First-principles data

r²SCAN+rVV10 run on monoclinic LiMgCl2Br(001) surface (P21/m, no. 11), 9.0-Å-thick slab finished: ionization energy = 8.12 eV
HLE16 run on MgHg2Te3 (Imm2), (010) surface, 20.6 Å film finished: ionization energy = 6.74 eV
vdW-DF2 run on rhombohedral CuAlF6(11-20) surface (R-3, no. 148), 4.8-Å-thick slab finished: ionization energy = 10.35 eV
LDA run on trigonal CaBe2P2(10-11) surface (P-3m1, no. 164), 8.7-Å-thick slab finished: ionization energy = 4.09 eV
r²SCAN run on K2HOBr (P21/m), (100) surface, 12.6 Å film finished: ionization energy = 4.70 eV
r²SCAN+SOC run on monoclinic Rb2CdSbH(010) surface (P21/m, no. 11), 9.4-Å-thick slab finished: ionization energy = 2.93 eV
HISS run on BaScAuS3 (P21/m), (010) surface, 9.8 Å film finished: ionization energy = 5.77 eV
HLE17 run on In4AlPSb4 (Imm2), (010) surface, 11.2 Å film finished: ionization energy = 5.56 eV
HSE12s run on cubic LaOH(110) surface (F-43m, no. 216), 11.9-Å-thick slab finished: ionization energy = 5.09 eV
HISS run on monoclinic Ba3MoO6(010) surface (C2/m, no. 12), 6.0-Å-thick slab finished: ionization energy = 5.60 eV
optB88-vdW run on CaSn2S3 (I4/mmm), (110) surface, 5.7 Å film finished: ionization energy = 4.46 eV
HSE06 run on monoclinic Fe5O8(110) surface (C2/m, no. 12), 4.8-Å-thick slab (remark: doubtful) finished: ionization energy = 6.00 eV
r²SCAN run on Hf2ZrSiC4 (P3m1), (11-20) surface, 5.2 Å film finished: ionization energy = 3.68 eV
HSE06+D3 run on MgI2 (R-3m), sheet, 1 layer finished: ionization energy = 7.08 eV
sX-LDA run on monoclinic AgInSeTe(010) surface (Cc, no. 9), 13.3-Å-thick slab finished: ionization energy = 5.99 eV
optPBE-vdW run on HgZnSeTe (Pmn21), (110) surface, 7.7 Å film finished: ionization energy = 5.53 eV
HSE06+D3 run on triclinic Te2O3F2 (P-1, no. 2), 2D sheet, 1-layer finished: ionization energy = 8.17 eV
HSE03 run on rhombohedral K2Na2HgAs2(11-20) surface (R-3m, no. 166), 10.6-Å-thick slab finished: ionization energy = 3.41 eV
HSE06 run on trigonal In2GaNSb2(11-20) surface (P3m1, no. 156), 8.2-Å-thick slab (remark: doubtful: this k-mesh is coarse for a metal) finished: ionization energy = 4.91 eV
r²SCAN run on monoclinic SnGeO4(001) surface (C2/m, no. 12), 7.4-Å-thick slab finished: ionization energy = 8.59 eV
HSE06 run on tetragonal Na4UO5(001) surface (I4/m, no. 87), 6.9-Å-thick slab finished: ionization energy = 4.84 eV
GGA-PBEsol run on monoclinic Cd2ZnSeTe2(010) surface (Cm, no. 8), 8.8-Å-thick slab finished: ionization energy = 5.41 eV
mBEEF run on trigonal GeSi5C2(11-20) surface (P3m1, no. 156), 6.7-Å-thick slab finished: ionization energy = 5.00 eV
HSE06 run on AuBiO2, thin film exposing the (001) face, ≈12-Å-thick layer, indices in the ordered crystal's lattice basis finished: ionization energy = 5.26 eV